Calculated properties

Task: estimate the rev-vdW-DF2 result for N(CH3)3/W(110) (slab area 1.14 × 10⁻¹⁴ cm² per cell).
Answer: work function at an adsorbate density of 3.5 nm⁻² 2.62 eV and mean Bader charge per adsorbate at 3.5 per nm² -0.08 e

Q: What does r2SCAN+rVV10 give for initially bare Rh(100), after adsorbing 13.9 O per nm² (1.15 nm² cell) (remark: a rebuilt layer, which a real surface needn't reach; its electronic state is in doubt; this method missed its lab check on level shifts)?
A: The work function is 6.71 eV and the work function change relative to the unmodified surface is 1.51 eV.

Task: estimate the r2SCAN+rVV10 result for a pseudomorphic Rh overlayer on Pt(111) (3-layer film) (remark: the slab's magnetism may be an artefact).
Answer: work function 5.07 eV, nearest-neighbor distance from the first layer to substrate Pt 2.73 Å, net atomic charge from Bader analysis, per first-layer atom 0.09 e, surface-layer spin moment per atom, magnitude, from Hirshfeld analysis 0.28 μ_B and d-band center of the top layer relative to the Fermi level -1.74 eV

Task: estimate the r2SCAN+rVV10 result for pseudomorphic Ta on Pt(111) (2 monolayers) (remark: the slab's magnetism may be an artefact).
Answer: work function 5.35 eV, nearest-neighbor distance from the first layer to substrate Pt 2.74 Å, net atomic charge from Bader analysis, per first-layer atom 0.55 e, surface-layer spin moment per atom, magnitude, from Hirshfeld analysis 0.00 μ_B and d-band center of the top layer relative to the Fermi level 1.12 eV